DFT results

Within DFT-PBEsol, Ca3Sb2P [P-62m] (remark: doubtful) is found to have an average DOS within approximately ±0.4 eV of the Fermi level of 0.178 states/eV per atom.

Within DFT-r2SCAN, Ba₃VN₃ [Cmcm, orthorhombic] (using the Sr₃VN₃ cell parameters) is found to have an average DOS within approximately ±0.4 eV of the Fermi level of 0.166 states/eV per atom.

Within rev-vdW-DF2, FeSi4O4 [Cmmm] is found to have an average DOS within approximately ±0.4 eV of the Fermi level of 0.281 states/eV per atom, a DOS spin polarization near EF of -34.31 % and a max. atomic spin moment ms of 1.806 μB.

α-Ti₃AlC₂ (under biaxial strain of -1% in the (112̄0) plane) was studied in DFT-r2SCAN, where its average DOS within approximately ±0.4 eV of the Fermi level equals 0.292 states/eV per atom, its energy difference ΔE with respect to the unstrained lattice equals 3.128 meV/atom and its mean in-plane stress σ∥ (positive = tensile) equals -4.026 GPa.

Ag₂SnBiTe₄ [Imma, orthorhombic] (Imma ordering, 46% unlike pairs) was studied in WC, where its average DOS within approximately ±0.4 eV of the Fermi level equals 0.323 states/eV per atom.

Within HLE17, RuIrNi₂Cu₈ [I4/mmm, tetragonal] is found to have an average DOS within approximately ±0.4 eV of the Fermi level of 0.721 states/eV per atom.

Within r²SCAN+D3(BJ), HfVTi₃S₁₀ [P3m1, trigonal] (remark: doubtful: the average over energy may be far from the value at the Fermi level itself, and can even change the other way) is found to have an average DOS within approximately ±0.4 eV of the Fermi level of 0.216 states/eV per atom.

CoIr₆Al [P4/mmm, tetragonal] (using the CoCu₆Al cell parameters) was studied in DFT-PBEsol, where its average DOS within approximately ±0.4 eV of the Fermi level equals 0.629 states/eV per atom.

Within DFT-HSE06, TiPd₆Ge₆ [P6/mmm, hexagonal] is found to have an average DOS within approximately ±0.4 eV of the Fermi level of 0.352 states/eV per atom, a DOS spin polarization near EF of 17.67 % and a max. atomic spin moment ms of 1.175 μB.

Ti₃Co₅Al₄ [Pmm2, orthorhombic] (under biaxial strain of +4.5% in the (010) plane) was studied in TASK (remark: doubtful), where its average DOS within approximately ±0.4 eV of the Fermi level equals 0.517 states/eV per atom, its DOS spin polarization near EF equals -7.25 % and its max. atomic spin moment ms equals 1.213 μB.

Sc₃YN₂ [P6₃/mmc, hexagonal] (4 GPa) was studied in MVS, where its average DOS within approximately ±0.4 eV of the Fermi level equals 0.675 states/eV per atom.

NbNi₃ [R3̄m, rhombohedral] was studied in OFR2, where its average DOS within approximately ±0.4 eV of the Fermi level equals 0.829 states/eV per atom.

Within DFT (LDA), Hf₃Si₄C₂Ge₅ [R3m, rhombohedral] is found to have an average DOS within approximately ±0.4 eV of the Fermi level of 0.461 states/eV per atom.

Al₄Zr₂C₅ [R3̄m, rhombohedral] ((101̄0) in-plane biaxial strain of +1.5%, no out-of-plane cell relaxation) was studied in DFT-PBEsol, where its average DOS within approximately ±0.4 eV of the Fermi level equals 0.174 states/eV per atom, its energy difference ΔE with respect to the unstrained lattice equals 7.340 meV/atom and its mean in-plane stress σ∥ (positive = tensile) equals 6.498 GPa.

As₃Se₃O₂ [I4/mmm, tetragonal] was studied in optB88-vdW, where its average DOS within approximately ±0.4 eV of the Fermi level equals 0.102 states/eV per atom.

Ti2NbCu6Al3 [P4/mmm] (-1.5% biaxial strain in the (001) plane) was studied in DFT-r2SCAN, where its average DOS within approximately ±0.4 eV of the Fermi level equals 0.475 states/eV per atom, its DOS spin polarization near EF equals 8.50 % and its max. atomic spin moment ms equals 0.763 μB.

Within DFT-HSE06, Nb₂WSi₃C₆ [P3m1, trigonal] (+2% [11̄00] uniaxial strain) is found to have an average DOS within approximately ±0.4 eV of the Fermi level of 0.196 states/eV per atom.

Within DFT-r2SCAN, MoMnAs [P4/nmm] (+1.5% uniaxial strain along [100]) is found to have an average DOS within approximately ±0.4 eV of the Fermi level of 0.563 states/eV per atom and a max. atomic spin moment ms of 3.569 μB.

Sr₂Bi₂S₇ [Imma, orthorhombic] (4 GPa) was studied in DFT-PBEsol (remark: doubtful), where its average DOS within approximately ±0.4 eV of the Fermi level equals 0.272 states/eV per atom.

Within DFT-HSE06, Sc₅GeSeS₄ [C2/m, monoclinic] is found to have an average DOS within approximately ±0.4 eV of the Fermi level of 0.177 states/eV per atom.

Within DFT-HSE06, WNb₃S₇Te [Pm, monoclinic] (3 GPa) is found to have an average DOS within approximately ±0.4 eV of the Fermi level of 0.383 states/eV per atom.

AlIn₂Sb₃ [Imm2, orthorhombic] was studied in DFT-HSE06, where its average DOS within approximately ±0.4 eV of the Fermi level equals 0.286 states/eV per atom.

Within DFT-r2SCAN, HfZrFe4 [P-3m1] is found to have an average DOS within approximately ±0.4 eV of the Fermi level of 0.516 states/eV per atom, a DOS spin polarization near EF of 3.13 % and a max. atomic spin moment ms of 2.600 μB.

Ba₂La₂CuAgO₈ [Amm2, orthorhombic] was studied in BEEF-vdW, where its average DOS within approximately ±0.4 eV of the Fermi level equals 0.263 states/eV per atom.

C₁₈H₁₂N₂Se₂ [P1̄, triclinic] was studied in HSE06+D3(BJ), where its average DOS within approximately ±0.4 eV of the Fermi level equals 0.052 states/eV per atom.

Y₃Pd₂Sn₇ [R3̄m, rhombohedral] was studied in mBEEF, where its average DOS within approximately ±0.4 eV of the Fermi level equals 0.565 states/eV per atom.

HfRhPb [Pnma, orthorhombic] was studied in vdW-DF2, where its average DOS within approximately ±0.4 eV of the Fermi level equals 0.578 states/eV per atom.

NbSTe [Cm, monoclinic] (3 GPa) was studied in SOGGA (remark: doubtful: the average over energy may be far from the value at the Fermi level itself, and can even change the other way), where its average DOS within approximately ±0.4 eV of the Fermi level equals 0.707 states/eV per atom.

KHf₃O₂ [Immm, orthorhombic] was studied in r²SCAN+D3(BJ), where its average DOS within approximately ±0.4 eV of the Fermi level equals 0.488 states/eV per atom.

Within r²SCAN+D3(BJ), Mo2Re2S5TeSe2 [Pm] (+0.5% uniaxial strain along [100]) is found to have an average DOS within approximately ±0.4 eV of the Fermi level of 0.416 states/eV per atom, an energy difference ΔE with respect to the unstrained lattice of 0.221 meV/atom and a uniaxial tensile stress (negative in compression) of 0.642 GPa.

ScTaCo [P4/nbm] (on the lattice of TaNbCo) was studied in DFT-HSE06, where its average DOS within approximately ±0.4 eV of the Fermi level equals 0.781 states/eV per atom.

Within DFT-PBEsol, MnFe₂PtNi₂ [P4mm, tetragonal] (under biaxial strain of +2% in the (001) plane) (remark: doubtful) is found to have an average DOS within approximately ±0.4 eV of the Fermi level of 0.961 states/eV per atom, a max. atomic spin moment ms of 3.328 μB, an energy difference ΔE with respect to the unstrained lattice of 6.282 meV/atom and a mean in-plane stress σ∥ (positive = tensile) of 4.085 GPa.